We ran PBEsol on HSE06 geometries on a substitutional Zr impurity at the Al site next to a substitutional Hf impurity at the Al site in aluminum nitride AlN (charge -1, spin 1/2, about Cs symmetry, nucleus: Al with 4 N at 1.80 to 1.92 Å, 3.22 Å from the atom with the most spin, mean of 2 alike) and found that its quadrupole coupling eQVzz/h of ²⁷Al is -4.55 MHz and its net spin on the atom (in its Voronoi cell) is 0.008 electrons. We ran DFT-HSE06 on a substitutional Mg impurity at the Al site next to a substitutional Mg impurity at the Al site in theta-Al2O3 (charge 0, spin 1, on the Al site with 6 O at a mean 1.93 Å and the Al site with 6 O at a mean 1.93 Å, about Ci symmetry, nucleus: Al with 4 O at 1.73 to 1.82 Å, 1.82 Å from the atom with the most spin, mean of 2 alike) and found that its quadrupole coupling eQVzz/h of ²⁷Al is 10.1 MHz, its field-gradient asymmetry η is 0.37, its net spin on the atom (in its Voronoi cell) is -0.003 electrons, its net s spin on the atom (in its PAW sphere) is -0.003 electrons, its net p spin on the atom (in its PAW sphere) is -0.004 electrons and its net d spin on the atom (in its PAW sphere) is 0.002 electrons.